compound	space group	system	theory	remark	result
Al	Fm-3m	interstitial B paired with Cu substituting for Al, separated by 3.59 Å, 3 host atoms adjacent to both, 6 Al around B, 108-site supercell	r2SCAN meta-GGA	-	change in the relaxation volume on pairing 0.2 Å³; largest displacement of a host atom 0.13 Å; Bader charge of Cu -0.89 e; shortest Cu-Al distance 2.69 Å; displacement of Cu off the lattice site 0.14 Å; Bader charge of B -3.65 e
monoclinic HfO2	P21/c	La on Hf's site, charge +2, spin 3/2, about C1 symmetry, nucleus: La with 7 O at 2.34 to 2.42 Å, part of the defect, 4.31 Å from the atom with the most spin	HSE06 hybrid DFT	a lower, rearranged state exists; the isotropic part lacks core polarization	principal ¹³⁹La hyperfine value (smallest in size) 48.0 MHz; principal ¹³⁹La hyperfine value (middle in size) 69.3 MHz; principal ¹³⁹La hyperfine value (largest in size) 86.6 MHz